Formula & Space group & System & Functional & Remark & Result \\
\hline
Na2Au2PbGe & Cm & (010) facet, slab thickness = 4.6 Å & GGA-PBE & - & mean distance to the nearest neighbour 2.715 Å; distance between the film's outermost nuclei 3.345 Å; shortest distance between two atoms 2.493 Å \\
Ti3NbCN3 & R3m & (11-20) facet, slab thickness = 6.0 Å & GGA-PBEsol & - & mean distance to the nearest neighbour 2.011 Å; distance between the film's outermost nuclei 4.673 Å; shortest distance between two atoms 1.945 Å \\
AuAg & R-3m & (11-20) facet, slab thickness = 7.3 Å & GGA-PBE & - & mean distance to the nearest neighbour 2.859 Å; distance between the film's outermost nuclei 5.786 Å; shortest distance between two atoms 2.833 Å \\
AuCuSn2 & P-3m1 & (10-10) facet, slab thickness = 7.5 Å & GGA-PBE & - & mean distance to the nearest neighbour 2.680 Å; distance between the film's outermost nuclei 5.691 Å; shortest distance between two atoms 2.665 Å \\
tungsten silicide (WSi2) & - & (0001) slab, approximately 9 Å thick, with Ta on the outermost W sites & GGA-PBEsol & - & mean distance to the nearest neighbour 2.535 Å; height between the outermost atoms 6.718 Å; distance from a replaced site to the nearest atom of the rest of the film 2.512 Å \\
Ni2CuAl3 & Cmmm & (010) facet, slab thickness = 18.4 Å & GGA-PBEsol & - & mean distance to the nearest neighbour 2.470 Å; distance between the film's outermost nuclei 16.70 Å; shortest distance between two atoms 2.406 Å \\
1T-CrTe2 & P-3m1 & sheet, 4 layers & rVV10 & - & mean distance to the nearest neighbour 2.723 Å; height between the outermost atoms 21.81 Å; mean spacing of the layers 6.208 Å \\
Cr2NCl & P3m1 & (11-20) facet, slab thickness = 9.4 Å & GGA-PBEsol & doubtful & mean distance to the nearest neighbour 1.919 Å; distance between the film's outermost nuclei 9.927 Å; shortest distance between two atoms 1.706 Å \\
hafnium zirconate (HfZrO4) & - & (001) slab, ~8 Å thick ({101} of the parent tetragonal lattice), outermost O replaced by S & GGA-PBEsol & - & mean distance to the nearest neighbour 2.155 Å; height between the outermost atoms 7.802 Å; distance from a replaced site to the nearest atom of the rest of the film 2.541 Å \\
HfZrS4 & C2/m & 2D sheet, 1L nanosheet & PBE+D3(BJ) & - & mean distance to the nearest neighbour 2.544 Å; height between the outermost atoms 2.920 Å; lattice constant a 3.628 Å; lattice constant b 6.284 Å \\
lead monosulfide (PbS) & P6_3mc & (11-20) facet, slab thickness = 6.2 Å & r²SCAN & - & mean distance to the nearest neighbour 2.610 Å; distance between the film's outermost nuclei 3.880 Å; shortest distance between two atoms 2.501 Å \\
cuprite red copper oxide & - & (111) facet, slab thickness = 7.3 Å & GGA-PBEsol & - & mean distance to the nearest neighbour 1.841 Å; distance between the film's outermost nuclei 6.208 Å; shortest distance between two atoms 1.825 Å \\
LiBaGaP2 & I-4m2 & (100) facet, slab thickness = 7.9 Å & GGA-PBEsol & - & mean distance to the nearest neighbour 2.490 Å; distance between the film's outermost nuclei 9.576 Å; shortest distance between two atoms 2.278 Å \\
RhPd2 & - & (0001) film, about 14 Å thick ({111} on the underlying cubic axes), with Pt for the outermost Pd & GGA-PBE & - & mean distance to the nearest neighbour 2.737 Å; height between the outermost atoms 11.22 Å; distance from a replaced site to the nearest atom of the rest of the film 2.759 Å \\
MoSiC2 & P6_3mc & (11-20) facet, slab thickness = 7.8 Å & GGA-PBE & - & mean distance to the nearest neighbour 1.894 Å; distance between the film's outermost nuclei 6.562 Å; shortest distance between two atoms 1.799 Å \\
ScAu3 & P6_3/mmc & (0001) facet, slab thickness = 4.8 Å & GGA-PBE & - & mean distance to the nearest neighbour 2.776 Å; distance between the film's outermost nuclei 2.793 Å; shortest distance between two atoms 2.776 Å \\
PdNiGe2 & P2_1/m & (010) facet, slab thickness = 7.0 Å & GGA-PBEsol & - & mean distance to the nearest neighbour 2.349 Å; distance between the film's outermost nuclei 5.174 Å; shortest distance between two atoms 2.281 Å \\
RbGdS2 & R-3m & (11-20) facet, slab thickness = 6.1 Å & GGA-PBEsol & - & mean distance to the nearest neighbour 2.810 Å; distance between the film's outermost nuclei 4.613 Å; shortest distance between two atoms 2.600 Å \\
CeCo2Si2 & I4/mmm & (100) facet, slab thickness = 3.9 Å & GGA-PBEsol & - & mean distance to the nearest neighbour 2.206 Å; distance between the film's outermost nuclei 2.660 Å; shortest distance between two atoms 2.203 Å \\
ZrSSe & P3m1 & sheet, 1 layer & PBE+D3(BJ) & - & mean distance to the nearest neighbour 2.604 Å; height between the outermost atoms 3.050 Å; lattice constant a 3.702 Å \\
HgCdSTe & R3m & (11-20) facet, slab thickness = 8.9 Å & r²SCAN & - & mean distance to the nearest neighbour 2.588 Å; distance between the film's outermost nuclei 7.671 Å; shortest distance between two atoms 2.505 Å \\
SnSiO4 & Cmmm & (010) surface, 16.1 Å film & r²SCAN & - & mean distance to the nearest neighbour 1.841 Å; distance between the film's outermost nuclei 15.26 Å; shortest distance between two atoms 1.737 Å \\
TiSiC2 & P63mc & (11-20) surface, 7.9 Å film & GGA-PBEsol & - & mean distance to the nearest neighbour 1.878 Å; distance between the film's outermost nuclei 6.547 Å; shortest distance between two atoms 1.781 Å \\
CuZr2 & - & (001) slab, approximately 11 Å thick, with Ti on the outermost Zr sites & GGA-PBEsol & - & mean distance to the nearest neighbour 2.690 Å; height between the outermost atoms 8.338 Å; distance from a replaced site to the nearest atom of the rest of the film 2.592 Å \\
Si2CGe & Cm & (010) facet, slab thickness = 8.5 Å & GGA-PBEsol & - & mean distance to the nearest neighbour 1.988 Å; distance between the film's outermost nuclei 8.213 Å; shortest distance between two atoms 1.781 Å \\
lacunar spinel Mo4GaSe8 & - & (001) facet, slab thickness = 5.1 Å & GGA-PBEsol & - & mean distance to the nearest neighbour 2.436 Å; distance between the film's outermost nuclei 3.057 Å; shortest distance between two atoms 2.432 Å \\
WGeSi & I4mm & (100) surface, 9.9 Å film & GGA-PBE & - & mean distance to the nearest neighbour 2.610 Å; distance between the film's outermost nuclei 8.452 Å; shortest distance between two atoms 2.533 Å \\
TiNb & Cmmm & (100) surface, 8.2 Å film & GGA-PBE & - & mean distance to the nearest neighbour 2.740 Å; distance between the film's outermost nuclei 6.244 Å; shortest distance between two atoms 2.702 Å \\
La3LuO6 & P3m1 & (11-20) facet, slab thickness = 5.8 Å & GGA-PBE & - & mean distance to the nearest neighbour 2.211 Å; distance between the film's outermost nuclei 4.460 Å; shortest distance between two atoms 2.010 Å \\
CoNiAs2 & P-3m1 & (11-20) surface, 7.2 Å film & GGA-PBE & - & mean distance to the nearest neighbour 2.329 Å; distance between the film's outermost nuclei 5.752 Å; shortest distance between two atoms 2.257 Å \\
LuTaS2Se2 & Pm & 2D sheet, 2-layer stack & PBE+D3(BJ) & - & mean distance to the nearest neighbour 2.525 Å; height between the outermost atoms 8.934 Å; mean spacing of the layers 5.853 Å \\
orthorhombic iron ditelluride & - & (010) facet, slab thickness = 12.3 Å & GGA-PBEsol & doubtful & mean distance to the nearest neighbour 2.472 Å; distance between the film's outermost nuclei 11.16 Å; shortest distance between two atoms 2.392 Å \\